Calculated properties

Within PET-OMAD-S (machine-learned potential), GaAl2B2N5 (Imm2) (under 2 GPa) is found to have a volume of 8.6 Å³/atom.

Al3As2Sb (P3m1) ((0001) biaxial strain, ε = +1%) was studied in r²SCAN, where its energy relative to the unstrained cell equals 2.280 meV/atom and its mean in-plane stress, positive in tension equals 1.445 GPa.

Ru2CuAl3 (Cmmm) was studied in optB88-vdW, where its volume equals 13.4 Å³/atom.

Within r²SCAN-L, Hf8Rh2AgAu (I4/mmm) is found to have a volume of 19.6 Å³/atom.